Computed values

ScPt3(110) [Pm-3m] on an AlP(110) [F-43m] substrate
functional: r2SCAN+rVV10
remark: this method failed a lab check: work of separation
W_sep: 3.10 J/m²

MoC(10-11) [P-6m2] on a Ta2Te3(20-1) [C2/m] substrate
functional: r2SCAN+rVV10
W_sep: 1.16 J/m²
minimum atom–atom distance between film and substrate: 2.71 angstrom
work function difference (MoC minus Ta2Te3): -0.77 eV